[DFT-r2SCAN] amorphous phase of In-Ga-Zn-O with 3:2:1 cation stoichiometry, O atom (bonded to 2 Ga and 1 Zn; 3.82 Å from the defect) at interstitial H (charge -1; as H on metal; nearest metals Zn at 1.7 Å, Zn at 1.8 Å, Ga at 3.1 Å, Zn at 3.1 Å and Ga at 3.2 Å) (remark: such values missed their lab check; a learned potential made the glass; usually not the lowest form at this charge): quadrupole coupling C_Q of ¹⁷O = 5.77 MHz, field-gradient asymmetry η = 0.64
[DFT-r2SCAN] amorphous In-Zn oxide (In:Zn = 2:1), O atom (bonded to 1 In and 3 Zn; 3.44 Å from the defect) at an O vacancy (charge +2; the missing O was bonded to 3 In; nearest metals In at 2.0 Å, In at 2.3 Å, Zn at 3.3 Å, In at 3.3 Å and In at 3.6 Å) (remark: such values missed their lab check; a learned potential made the glass; the structure isn't a minimum in HSE06; includes a lasting rearrangement of the glass): quadrupole coupling C_Q of ¹⁷O = -2.89 MHz, field-gradient asymmetry η = 0.63